Simulation summary

| Compound | Symmetry | System | Theory | Remark | Ionization potential [eV] |
|---|---|---|---|---|---|
| In4P3As | R3m | (11-20) surface, 4.2 Å film | DFT-PBEsol | - | 5.32 |
| TlInTiF6 | Cm | (010) surface, 12.1 Å film | HISS | - | 7.21 |
| BaLaAgS3 | P21/m | (010) surface, 4.2 Å film | DFT-r2SCAN | - | 4.44 |
| (11-20)-oriented InAl<sub>2</sub>NAs<sub>2</sub> surface | P3m1 | thickness t = 9.6 Å | DFT (LDA) | - | 5.41 |
| (010)-oriented BaAgSbSe<sub>3</sub> surface | P2<sub>1</sub>/m | thickness t = 12.7 Å | DFT-PBEsol | - | 4.60 |
| (100)-oriented MgCd<sub>4</sub>S<sub>5</sub> surface | I-4m2 | thickness t = 4.1 Å | N12-SX | - | 6.49 |
| Mo3S2Se4 | Cm | sheet, 2 layers | DFT (LDA) | doubtful | 5.07 |
| (100)-oriented MgCdZn<sub>2</sub>O<sub>4</sub> surface | I-4m2 | thickness t = 11.1 Å | HSEsol | - | 5.29 |
| (010)-oriented GdNbO<sub>4</sub> surface | P2/c | thickness t = 10.9 Å | HSE03 | - | 7.87 |
| KSnFBr2 | P21/m | sheet, 2 layers | rVV10 | - | 6.02 |
| (11-20)-oriented Hg<sub>2</sub>Zn<sub>2</sub>S<sub>3</sub>Te surface | P3m1 | thickness t = 6.1 Å | DFT-PBEsol | - | 5.52 |
| Ca<sub>2</sub>PbBr<sub>6</sub> | - | S<sub>Br</sub> center (next to 1 Ca and 2 Pb) in a sheet, on 1 of 18 sublattice sites | DFT-r2SCAN | - | 6.87 |
| SrMg5P4 | P-3m1 | (11-20) surface, 8.4 Å film | r2SCAN+D3(BJ)-ATM | - | 4.47 |
| Sc2Te3 | Fddd | (100) surface, 8.1 Å film | DFT-r2SCAN | - | 5.17 |
| K<sub>2</sub>NiO<sub>2</sub> | - | slab model of the (110) surface, about 11 Å thick, with cobalt in place of the outermost nickel | DFT-PBEsol | - | 3.80 |
| Ca2MgSbBi | Cmc21 | (100) surface, 9.4 Å film | DFT-HSE06 | - | 4.06 |
| (110)-oriented Cs<sub>2</sub>RbFeF<sub>6</sub> surface | Fm-3m | thickness t = 9.7 Å | r2SCAN+rVV10 | - | 5.81 |
| (001)-oriented AgBS<sub>2</sub> surface | C2/c | thickness t = 11.6 Å | DFT-PBEsol | - | 5.94 |
| (10-10)-oriented Cs<sub>4</sub>BeP<sub>2</sub> surface | R-3m | thickness t = 8.6 Å | DFT (LDA) | - | 1.74 |
| (100)-oriented AgCuAl<sub>2</sub>Se<sub>4</sub> surface | I-42m | thickness t = 14.0 Å | DFT-HSE06 | - | 6.17 |
| Cs2In2As2O | C2/m | (010) surface, 8.7 Å film | DFT-PBEsol | - | 3.84 |
| Ga6P2As3Sb | Cm | (010) surface, 17.9 Å film | mBEEF | - | 5.15 |
| (0001)-oriented Mg<sub>3</sub>V<sub>2</sub>O<sub>8</sub> surface | R-3m | thickness t = 9.1 Å | DFT-PBEsol | - | 7.08 |
| ZrWMoS<sub>6</sub> | Cm | ultrathin sheet, layer count 2 | r2SCAN+rVV10 | - | 6.21 |